Calculated properties

Task: estimate the PBEsol result for a (11-20)-oriented ordered Ca0.5Sr0.5F2 surface (space group R-3m, No. 166) (slab thickness = 4.0 Å).
Answer: calculated bandgap energy 6.0 eV

Task: estimate the rSCAN result for a Si substitutional on N (Si_{N}) (next to 4 Ga) in AlGa2N2As (space group P3m1, No. 156) (sublattice concentration 1/8).
Answer: near-Fermi-level density of states (DOS, window half-width ≈ 0.4 eV) 0.100 states/eV per atom

Q: What does r²SCAN give for Nb4W2Ta3Mo (space group Amm2)?
A: The near-Fermi-level density of states (DOS, window half-width ≈ 0.4 eV) is 0.903 states/eV per atom and the energy of mixing ΔE_mix (reference states: Nb2WMo2 and Nb2WTa2, both in space group Fmm2) is -24.31 meV per atom.

Task: estimate the PBEsol result for In4P2AsBi (space group P1).
Answer: unit-cell parameter a 4.316 Å, lattice parameter b 7.532 Å, lattice constant c 7.531 Å, ρ_calc 5.780 g cm⁻³, mean nearest-neighbour distance 2.604 Å and average distance from Bi to its 4 nearest neighbors 2.829 Å

Task: estimate the PBE0@PBE result for zinc-blende ZnO.
Answer: calculated minimum direct energy gap 3.074 eV
In experiments on it, the band gap is 3.27 eV (zinc blende).

Q: What does r²SCAN+D3(BJ) give for an atomically thin sheet of ordered WS0.5Se1.5 (space group Pmc21, No. 26) (2-layer stack)?
A: The cleaving energy is 0.5 J/m2.

Task: estimate the PBEsol result for a neutral Si-on-Ge antisite (site 3 of 9) in Ge3Si (space group P3m1) (36-atom cell, Ge-rich).
Answer: formation energy E_f -0.1 eV

Q: What does PBEsol give for a N substitutional on O (N_{O}) (next to 1 W) in WTiK2O6 (space group Amm2, No. 38) (sublattice concentration 1/18)?
A: The unit-cell parameter a is 7.841 Å, the lattice parameter b is 5.580 Å, the lattice constant c is 5.592 Å, the mean distance between the dopant and the closest atom is 1.790 Å and the volumetric strain based on volume per atom is -0.584 %.

Task: estimate the PBEsol result for a (100)-oriented ordered Hf0.5Ti0.5Si surface (space group Pmn21, No. 31) (slab thickness = 3.7 Å).
Answer: surface energy σ 2.2 J/m2

Task: estimate the revTPSS result for the neutral Ru vacancy (V_{Ru}) in B2 RuTi (space group Pm-3m, No. 221) (calculated in a cell of 32 atoms).
Answer: near-Fermi-level density of states (DOS, window half-width ≈ 0.4 eV) 0.375 states/eV per atom

Task: estimate the PBE result for a neutral Ga interstitial (Ga_{i}) in ordered InGa0.5Al0.5O3 (space group P-6m2, No. 187) (calculated in a cell of 30 atoms).
Answer: calculated width of the largest electronic gap close to EF 0.930 eV and calculated gap between the highest occupied and lowest unoccupied levels 0.000 eV

Q: What does r²SCAN give for a (110)-oriented CaB6 surface (space group Pm-3m, No. 221) (slab thickness = 8.8 Å)?
A: The surface energy σ is 3.1 J/m2.

Q: What does r²SCAN give for a neutral Ru vacancy (next to 4 Al, 3 Nb and 1 Ti) in TiNbRu4Al2 (space group R-3m) (32-atom cell, from the pure elements) (remark: doubtful: it includes the strain energy of another functional's geometry)?
A: The formation energy E_f is 2.7 eV.

Task: estimate the rSCAN result for PbFe4As (space group P4mm, No. 99).
Answer: magnetic moment per atom 1.8 μ_B/atom

Q: What does r²SCAN give for Ta substituting for Zr (next to 6 N) in Zr3CN2 (space group P-3m1) (16.7% Ta) (remark: doubtful: differences from other cells or methods may come from unequal k-meshes, smearings or other settings)?
A: The near-Fermi-level density of states (DOS, window half-width ≈ 0.4 eV) is 0.288 states/eV per atom.

Q: What does HSE06@PBE give for an atomically thin sheet of AgNO2 (space group Imm2, No. 44) (1-layer)?
A: The calculated minimum direct energy gap is 3.479 eV.

Q: What does rigid-ion Morse (force field) give for the (010) surface of Li4SiGeO6 (space group Cm) (14.2 Å film)?
A: The surface energy σ is 0.8 J/m2.

Q: What does PBE give for a neutral Ti interstitial in ZrTiInC (space group P-6m2) (32-atom cell, from the pure elements) (remark: doubtful: it includes the strain energy of another functional's geometry)?
A: The formation energy E_f is 4.9 eV.

Task: estimate the rSCAN result for a (0001) film of MgAl2 (about 7 Å thick ({111} on the underlying cubic axes)).
Answer: work function 4.2 eV

Q: What does PET-MAD-S 1.6+D3(BJ) (machine-learned potential) give for Sc5InYN7 (space group Cm, No. 8)?
A: The polycrystalline shear wave velocity is 5.192 km s⁻¹ and the elastic-constant Debye temperature TD is 748.5 K.

Task: estimate the SCAN result for BiK2SbF12 (space group Cmmm, No. 65).
Answer: average electron effective mass 2.18 m₀

Task: estimate the PBEsol result for a (100)-oriented ordered Cd0.4Hg0.4Zn0.2S surface (space group Imm2, No. 44) (slab thickness = 6.1 Å).
Answer: conduction band minimum below the vacuum level 4.4 eV

Task: estimate the PBE result for a (11-20)-oriented ordered AlP0.5As0.5 surface (space group P3m1, No. 156) (slab thickness = 7.9 Å).
Answer: ionization energy 5.7 eV

Task: estimate the SevenNet-0 (machine-learned potential) result for the neutral Mo vacancy (V_{Mo}) in MoNbN2 (space group P-6m2, No. 187) (36-atom supercell, elemental reference states).
Answer: formation energy E_f -0.3 eV